DFT results

With r2SCAN+rVV10, we obtain for a surface Al atom (bonded to 9 Al, and to N of the adsorbate; level with the adsorbate-free surface's top heavy atom; one of 3 alike) beside the adsorbed product of the step NH2* → NH* + H* (earlier: NH2 is adsorbed alone) on uncovered (111) face of aluminum (coverage 0.91 per nm²) (remark: the product may have lower forms) a length of the shortest aluminum–aluminum bond of 2.76 Å, a longest Al–Al bond length of 2.97 Å and a length of the Al-N bond to the adsorbed species of 1.93 Å.